Simulation summary

* calcium-doped HfO2 in the polar Pca2_1 phase, Ca on 6.25% of cation sites with compensating V_O on 3.12% of O sites, (001) film with εxx = εyy = +2% in the film plane, one Hf30Ca2O62 SQS supercell, homogeneous reversal, former spacer layers carrying the polarization afterwards and former polar layers acting as spacers: HSE06 on r2SCAN+rVV10 geometries (remark: not checked against measurements) energy barrier to polarisation reversal, ΔEb 29.5 meV per formula unit
* amorphous oxide with a metal composition of In:Ga:Zn = 2:1:1, Ga atom (neighbours O at 1.82, 1.82 and 1.94 Å; H at 1.63 Å; nearest metal In at 3.10 Å; 1.63 Å from the defect) at an O vacancy holding one H (charge +1; as H on metal; the missing O was bonded to 1 In and 2 Ga; nearest metals Ga at 1.7 Å, Ga at 2.2 Å, In at 2.3 Å, In at 3.0 Å and Zn at 3.4 Å): DFT-r2SCAN (remark: such values missed their lab check; a learned potential made the glass; the sign means little, as η is near 1) ⁷¹Ga NMR quadrupolar coupling parameter C_Q -20.3 MHz, quadrupolar asymmetry parameter ηQ 0.95
* the gas-phase reaction GaH2Me → GaH + CH4: transition-state theory on CCSD(T)//PBE0-D3(BJ) (remark: not checked against measurements) decadic logarithm of k∞ in s⁻¹ at a temperature of 200 °C -15.6, decadic logarithm of k∞ in s⁻¹ at a temperature of 300 °C -10.4, decadic logarithm of k∞ in s⁻¹ at a temperature of 400 °C -6.8
* the gas-phase dissociative ionization e⁻ + Hf(NMe2)3(OAc) → Hf(NMe2)3 + OAc⁺ (rearranged) + 2 e⁻: PBE0-D3(BJ)//ωB97X-D3(BJ) (remark: not checked against measurements) thermodynamic threshold energy at 0 K 13.48 eV
* hydroxylated m-HfO2(001) with 7.6 bridging OH/nm², band of the bend of OH bonded to three Hf (the higher in wavenumber of 2 such; one mode per cell) at the reacting site before the step O-H* + O-HfCl3* → (O)2HfCl2* + HCl (earlier: HfCl4 binds at O-H and loses Cl as HCl; one surface proton had also moved), cell area 1.1 nm²: r2SCAN+rVV10 (remark: not checked against measurements) IR intensity per cell with the field normal to the surface 78 km/mol
* Ru_2 on Cl-terminated Si(100)-(2×1), one Cl per dimer atom, lowest-energy motif found, surface reactions not excluded: r2SCAN+rVV10 (remark: an atom lies within the surface; the lowest form lies wholly beneath the top layer; it reacts with the surface, and a lower structure may well be missing) min. d(Ru–Ru), intracluster 3.03 angstrom, Q_Bader of the cluster -1.95 e, E_adh (vs. isolated cluster at its as-adsorbed geometry, positive if bound) 9.65 eV
* otherwise H-saturated diamond(001)-2×1 slab, reaction C2H2(g) → C2H2* (addition to dangling bonds; one C atom bonds to the bare site) at a bare C atom, H on an adjacent C, 1.01 nm² surface cell: r2SCAN+rVV10 (remark: this method missed its lab check on barriers) Ea from the adsorbed state 0.22 eV, relative energy of the transition state (zero = separated reactants) -0.01 eV, reverse reaction barrier 1.49 eV
* C2H2(ads) on bare monoclinic-phase ZrO2(-111), coverage 0.75 × 10¹⁴ cm⁻², molecular state: r2SCAN+rVV10 slab deformation energy 1.59 eV, E(adsorbate in adsorbed geometry) − E(relaxed free adsorbate) 2.76 eV, interaction term of the adsorption energy, with adsorbate and surface in their deformed geometries -5.45 eV, change in nonlocal dispersion energy on adsorption -0.22 eV, ΔE_ZPE on adsorption 0.13 eV, maximum harmonic frequency of the adsorbate 3085 cm-1
* a single Zn adatom on monolayer MoSe2: HSE06+D3(BJ)//r2SCAN+rVV10 (remark: the same calculation in r2SCAN+rVV10 missed its lab check on metal adatoms) energy change on adsorbing an isolated atom on the surface (negative if bound) -0.445 eV
* [TiO(C2H6O2)(H2O)3]²⁺(aq), distorted octahedral, singlet, ligand bound by 2 alcohol OH, protonated at coordinated alcohol O ×2; ligand, in any protonation state: ethylene glycol: B3LYP-D4/C-PCM with no outer waters internuclear distance between the most positively charged H and the O bonded to it 0.972 angstrom, zero-point energy 431.2 kJ mol⁻¹, Ti coordination number 6
* amorphous oxide with a metal composition of In:Ga:Zn = 1:1:2, In atom (bonded to 4 O; to 5 O without the defect; 2.28 Å from the defect) at an O vacancy (charge +2; the missing O was bonded to 2 In and 1 Ga; nearest metals In at 2.3 Å, In at 2.3 Å, Ga at 3.2 Å, Ga at 3.3 Å and Ga at 3.3 Å): HSE06 on r2SCAN geometries (remark: such values missed their lab check, which had only other elements; a learned potential made the glass; includes a lasting rearrangement of the glass) ¹¹⁵In NQCC (C_Q) -255 MHz
* a-In-Zn-O (cation ratio In:Zn = 1:1), O atom (neighbours Zn at 1.97 Å (which has 4 O), Zn at 2.02 Å (4 O), In at 2.15 Å (5 O), In at 2.32 Å (5 O)), quenched sample no. 5, free of defects: DFT-r2SCAN (remark: not checked against measurements; a learned potential made the glass) O 1s binding energy shift in the initial-state approximation, relative to the O mean in the pristine film 0.17 eV
* short-circuited RuAl(110)/HfO2(001)/RuAl(110) capacitor with a ferroelectric Pca2_1 film, 8 cation planes thick, CsCl-type RuAl strained to fit the film, abrupt single-domain model, polarization counted from cubic fluorite, polarized from bottom to top, with one O moved from the film's outermost layer into the electrode at the top interface, one per 79 Å², neutral cell, planes counted from the interface that the polarization points away from: r2SCAN+rVV10 (remark: not checked against measurements) out-of-plane polar displacement of cations relative to anions in cation layer 2 0.29 angstrom, out-of-plane polar displacement of cations relative to anions in cation layer 3 0.30 angstrom, out-of-plane polar displacement of cations relative to anions in cation layer 4 0.30 angstrom, out-of-plane polar displacement of cations relative to anions in cation layer 5 0.31 angstrom, out-of-plane polar displacement of cations relative to anions in cation layer 6 0.31 angstrom, out-of-plane polar displacement of cations relative to anions in cation layer 7 0.32 angstrom
* α-cristobalite SiO2(101) slab bearing 4.9 single silanols (≡Si-OH) per square nanometer of surface, band of the O-H stretch of weakly hydrogen-bonded OH bonded to Si (the lower in wavenumber of 2 such; one mode per cell) at the reacting site after the step O-SiMe3* + AlMe3 → O-AlMe2* + SiMe4 (earlier: SiMe3(NMe2) binds at O-H and loses NMe2 as HNMe2), cell area 1.6 nm²: r2SCAN+rVV10 (remark: the product may have lower forms) average length of the bonds undergoing the stretching vibration 0.966 angstrom, bond-projected interatomic force constant in Cartesian coordinates 47.3 eV/Å², H···C hydrogen bond distance 2.28 angstrom
* reactant complex of the gas-phase ligand exchange Al(CH3)2Cl + Al(N(CH3)2)3 → Al(N(CH3)2)(CH3)Cl + Al(N(CH3)2)2(CH3), multiplicity = 1: ωB97X-D3(BJ) Al-C bond distance (bond that forms during the reaction) 3.89 angstrom, MBO(Al–C) for the bond formed during the reaction 0.00
* amorphous Hf0.5Zr0.5O2 film on amorphous SiO2, O atom (bonded to 3 Hf at 1.99 to 2.27 Å; 3.3 Å from the defect's centre; 4.3 Å into the amorphous Hf0.5Zr0.5O2 from the interface) at interstitial H (charge -2; spin moment 1 μB; 4.5 Å into the amorphous Hf0.5Zr0.5O2 from the interface) in a stack: PBEsol ΔSCF on HSE06 geometries (remark: atoms' shifts narrowly missed their lab check; one small model of the interface; includes a wider rearrangement of the stack) contribution of initial-state effects to the oxygen 1s XPS shift compared with the same atom without the defect -0.27 eV, final-state contribution to the O 1s core-level shift relative to the same atom without the defect -0.01 eV
* amorphous oxide with a metal composition of In:Ga:Zn = 3:2:1, O atom (neighbours Ga at 1.86 Å (which has 4 O), In at 2.19 Å (6 O), In at 2.36 Å (6 O), In at 2.54 Å (6 O)), melt-quench model no. 8, without defects, 1 eV smearing, energy calibration from the experimental ZnO peak position: r2SCAN with a full core hole (remark: such values missed their lab check; a learned potential made the glass) photon energy at which the O K-edge absorption cross section first reaches 0.25 Mb 531.69 eV, O K-edge absorption centroid position in the 528–548 eV window 538.16 eV, energy position of peak 1 of 3 in the O K-edge X-ray absorption near-edge structure 533.9 eV, O K-edge XAS peak position (peak 2 of 3) 536.6 eV, O K-edge photoabsorption peak location (no. 3 of 3) 544.8 eV
* Si3Ge (space group P-4m2) in which Sn replaces 1.04% of the Si atoms (3.8×10²⁰ cm⁻³), ordered alloy, neutral dopant supercell, mm2 site bonded to 2 Si and 2 Ge, cell not relaxed after doping (undoped r2SCAN lattice), no spin-orbit: HSE06 on r2SCAN geometries (remark: not checked against measurements; another form is close in energy, and other methods may prefer it) dopant scattering strength for electrons 0.21 eV from the band edge at scattering vector 0.57 Å⁻¹, as rms matrix element times cell volume 16 eV Å³
* wurtzite gallium nitride [P63mc, #186], Mn_Ga–Li_Ga pair, energetically preferred configuration in each charge state: DFT-HSE06 (remark: not checked against measurements) acceptor ionization energy (0/−1) 1.27 eV, pressure coefficient of the (0/-1) transition level relative to the valence band maximum 10 meV/GPa, ∂(E_CBM − ε(0/-1))/∂P 28 meV/GPa
* pristine Mo(110), C atom (bonded to H, O and 2 C; one of 4 alike) of intact adsorbed Hf(OiPr)4, 0.65 nm⁻² coverage: PBEsol ΔSCF on r2SCAN+rVV10 geometries (remark: not checked against measurements) core-level C 1s binding-energy shift (relative to C bonded to H, O and 2 C in gaseous Hf(OiPr)4, after adding the adsorbate-free surface's work function) -0.74 eV
* InGaZnO4 in the amorphous state, reaction Zn-O + HCl → Zn-Cl + H-O of one molecule with one Zn-O bond, Zn–O scission at a site chosen as representative, 2.01 Å bond, target Zn bound to 4 O, leaving-group O shared by 2 Zn and 2 In at 107°, 118° and 127° to the cleaved bond: PBE0-D3(BJ) on r2SCAN+rVV10 geometries (remark: the same calculation in r2SCAN+rVV10 missed its lab check on reaction energies; a learned potential made the glass; other bonds change too; the search is unsure in glasses with a metal; the molecule falls apart with no barrier; includes a lasting rearrangement of the glass) net reaction energy E_rxn (reference: molecule in vacuum and empty glass matrix, negative values favorable) 0.23 eV
* heavily arsenic-doped ZnO (P63mc, 6.25% of the zinc replaced, 2.6×10²¹ dopant atoms/cm³), neutral-dopant supercell, cell held at the pristine r2SCAN lattice, mirror-only site symmetry, spin-orbit coupling omitted: TASK on r2SCAN geometries (remark: the same calculation in HSE06 missed its lab check) cc component of the optical mass tensor for undoped host bands rigidly filled to the same electron density 0.545 m₀, optical effective mass perpendicular to the c axis (undoped host, rigid bands, same electron concentration) 0.567 m₀
* short-circuited TiN(111)/HfO2(001)/TiN(111) capacitor with a polar Pca2_1 film and Ti-terminated electrodes, 8 cation planes thick, rock-salt TiN strained to fit the film, abrupt single-domain model, polarization counted from cubic fluorite, with 1 O added for each outermost cation at its top interface: PBEsol on r2SCAN+rVV10 geometries (remark: not checked against measurements; such voltages were far off in lab checks, mostly with the wrong sign) built-in voltage Vbi (top minus bottom electron barrier, D = 0) 0.03 V
* rock-salt magnesium oxide, V_O–B_Mg pair, q = 0, S = 1/2, approximate Cs symmetry: PBEsol on HSE06 geometries net unpaired spin on all boron atoms combined 0.50 electrons, net unpaired spin on all magnesium atoms combined 0.25 electrons, net unpaired spin on all oxygen atoms combined 0.25 electrons
* SiO2/GaN stack with interfaces on the polar GaN faces, N atom (bonded to 1 O at 1.49 Å and 2 Ga at 1.94 to 1.95 Å; bonded to the added O; 1.0 Å into the GaN from the interface at the Ga face (0001) of GaN) at a Ga dangling bond (backed by three N) with added O (charge +1; 0.3 Å into the GaN from the interface at the Ga face (0001) of GaN) in a stack: PBEsol ΔSCF on HSE06 geometries (remark: atoms' shifts narrowly missed their lab check; one small model of the interface) ΔEB(N 1s) relative to the same atom in the defect-free system 1.87 eV, contribution of initial-state effects to the nitrogen 1s XPS shift compared with the same atom without the defect 1.85 eV, final-state contribution to the N 1s core-level shift relative to the same atom without the defect 0.02 eV
* anatase TiO2 [I41/amd], Cr on Ti's site, charge -1, spin 3/2, about D2d symmetry, nucleus: Cr with 6 O at 1.97 to 1.98 Å, part of the defect and with the most spin: r2SCAN on HSE06 geometries (remark: not checked against measurements) ⁵³Cr quadrupole coupling constant 3.72 MHz
* CH3 adsorbed on Ru(10-15) precovered with 1.2 chd per nm², 1.69 nm² cell, chd: 1,3-cyclohexadiene: rev-vdW-DF2 net atoms-in-molecules (AIM) charge of the adsorbate -0.30 e, Δφ on adsorption -0.07 eV, maximum harmonic vibrational wavenumber of the adsorbate 2987 cm-1
* pre-reaction complex of the gas-phase protolysis Sn(CH3O)2(CH3)2 + CH3OH → Sn(CH3O)3(CH3) + CH4, multiplicity = 1: PW6B95-D3(BJ)//ωB97X-D3(BJ) (remark: not checked against measurements) enthalpy relative to the separated reactants at 298 K -35.5 kJ mol⁻¹
* an O vacancy near the interface of nitrided SiO2 on the polar faces of 4H-SiC, 2.1 Å into the amorphous SiO2 from interface 1, the Si face, (0001), of 4H-SiC against nitrided SiO2, total charge +1, reaction: Si-H-Si → Si-Si + H on a nearby anion: DFT-r2SCAN (remark: one path at one site in one model; only H's modes are counted; not checked against measurements) zero-point vibrational energy (ZPVE) correction to the forward barrier height, with H -0.031 eV, change in forward barrier height due to zero-point energy, deuterated -0.022 eV, zero-point vibrational energy correction to the reverse activation barrier, ordinary hydrogen (¹H) -0.151 eV, change in reverse barrier height due to zero-point energy, D case -0.107 eV, reaction ZPE change, products minus reactants, with ¹H 0.120 eV, zero-point vibrational energy (ZPVE) correction to the energy of reaction, deuterium case 0.085 eV
* a-In-Ga-O (cation ratio In:Ga = 2:1), O atom (bonded to 2 In and 1 Ga at 1.84 to 2.10 Å), quenched sample no. 4, free of defects: r2SCAN with semicore states (remark: such values missed their lab check; a learned potential made the glass) ¹⁷O quadrupolar coupling constant C_Q 6.08 MHz
* NH2/NH-terminated β-Si3N4(0001) (6.0 and 6.0 nm⁻², respectively), etch step (*N)2(*NH)Si(NH2) + HF(g) + HF(g) → (*N)(*NH)SiF(NH2) + *NH + HF(g) (HF breaking the Si-N back bond (to *N), with a second HF as the proton's relay), 1.50 nm² surface cell: ωB97M-V//r2SCAN+rVV10 with a CCSD(T) cluster correction (remark: r2SCAN+rVV10 missed its lab check on barriers; a higher saddle may lie on the way; the saddle covers only a later part of the step; the saddle covers only part of the step) backward barrier from an intermediate 0.20 eV
* initially clean Al(111) surface with Cl at a coverage of 14.5 × 10¹⁴ cm⁻², recoil ejection of Al2Cl6 from the surface, kick along the outward normal to the group Al2Cl6 as a whole, which has 1 Al-Cl bond to the surface and whose Al lies 1.21 Å below the highest atom, 0.83 nm² cell at 0 K, one trajectory after a recoil of 4.544 eV, the departing fragment being the kicked atoms with any ligands that hung on them, less any that have broken away: r2SCAN molecular dynamics (remark: the fragment may still share charge with the slab where its flight was stopped) restoring force on the departing fragment at 268.88 fs 0.97 eV/Å, restoring force on the departing fragment at 315.63 fs -0.59 eV/Å, restoring force on the departing fragment at 366.27 fs -0.77 eV/Å